First-principles data

Calculations on the reaction GeH3CH3(g) → GeH2CH3* + H* (dissociative adsorption) at the two atoms of one dimer (bare Ge and bare Ge) on otherwise hydrogen-covered germanium (001)-(2×1) surface (2.56 nm² surface cell) with transition-state theory on RPBE//r2SCAN+rVV10 (remark: r2SCAN+rVV10 missed its lab check on barriers) yield a log10 of the reaction rate per free site in s⁻¹ from the gas at 1 Torr and 300 °C of -4.7, a log10 of the reaction rate per free site in s⁻¹ from the gas at 1 Torr and 400 °C of -3.7 and a log10 of the reaction rate per free site in s⁻¹ from the gas at 1 Torr and 500 °C of -3.0.

With transition-state theory on rev-vdW-DF2//r2SCAN+rVV10, we obtain for the etch step (*O)3SiF + H2O(g) → (*O)2SiF(OH) + *OH (H2O breaking the Si-O back bond; biaxially strained by -2%) on α-cristobalite SiO2(101) with 4.9 single silanols per nm² (1.57 nm² cell) (remark: r2SCAN+rVV10 missed its lab check on barriers; a higher saddle may lie on the way) a log10 of the reaction rate per free site in s⁻¹ from the gas phase at 1 Torr and 25 °C of -15.5, a log10 of the reaction rate per free site in s⁻¹ from the gas phase at 1 Torr and 250 °C of -8.1, a log10 of the reaction rate per free site in s⁻¹ from the gas phase at 1 Torr and 600 °C of -4.0, a log10 k (k in s⁻¹, reaction from the adsorbed state, 25 °C) of -15.4, a log10 k (k in s⁻¹, reaction from the adsorbed state, 250 °C) of -3.8 and a log10 k (k in s⁻¹, reaction from the adsorbed state, 600 °C) of 2.4.